Calculated properties

compound & symmetry & functional & formation enthalpy [eV per atom] \\
\hline
Sr$_2$CeHfAs$_4$ & P2/m & r2SCAN+rVV10 & -1.41 \\
Sr$_5$Ga$_2$Bi$_6$ & Pbam & r2SCAN+rVV10 & -0.81 \\
Rb$_2$YMg$_3$F$_{12}$ & R$\bar{3}$m & r²SCAN & -3.51 \\
Sc$_4$NbN$_5$ & Immm & r²SCAN & -2.02 \\